We ran HSE12 on ScTiCuGa [P4mm] and found that its volume per atom is 16 Å³ per atom.
When NiZnGe [Pmmm] is calculated with GGA-PBEsol, the N(E) within ~0.2 eV of EF is 0.463 states/eV per atom, the Fermi velocity averaged over the Fermi surface is 6.714 10⁵ m/s, the modulus of rigidity (Hill average) is 46.13 GPa, the Young's modulus (Voigt–Reuss–Hill average) is 122.5 GPa, the Hill-averaged Poisson ratio is 0.327 and the polycrystalline longitudinal elastic wave velocity vl is 4.920 km s⁻¹.
When Pd5InSb [P4/mmm] is calculated with GGA-PBEsol, the bulk modulus B is 160 GPa.
When CaPtCu4 [P-6m2] is calculated with r²SCAN, the N(E) within ~0.2 eV of EF is 0.280 states/eV per atom, the isotropically averaged Drude plasma energy is 4.918 eV, the bare in-plane plasma frequency ωp,ab is 4.731 eV, the intraband plasma frequency ωp (E ∥ c) is 5.271 eV, the direction-averaged ρλ is 14.83 10⁻¹⁶ Ω m² and the resistivity–mean free path product in the basal plane is 15.99 10⁻¹⁶ Ω m².